Simulation summary

## C₁₄H₁₉NO₃ in P2₁
r2SCAN+rVV10 results
m_e*: 22.00 m₀